hybrid DFT (HSE06) run on O vacancy with added F near the amorphous SiO₂/amorphous InGaZnO₄ interface (model 2), 3.4 Å into the amorphous InGaZnO4 from interface 2 (remark: one site in one model; includes a wider rearrangement of the stack; a lower structure may be missing; not checked against measurements) finished: E_bind (> 0 if bound) relative to interstitial F 7.0 Å into amorphous InGaZnO₄, EF at VBM (a-InGaZnO₄) = 2.56 eV